Simulation summary

Q: What does one-shot HSE06 on r2SCAN+rVV10 orbitals and geometries give for a free-standing (110) film of 6 cation layers cut from tetragonal (P42/nmc) HfO2 (indexed on a 3.6 × 3.6 × 5.2 Å cell, 1×2 cell, bare, held to its symmetry) (remark: not checked against measurements; keeps its phase only while its symmetry is held; the k-mesh can miss a band edge)?
A: The electron affinity (from the bulk band edge, mean of both faces) is 2.94 eV.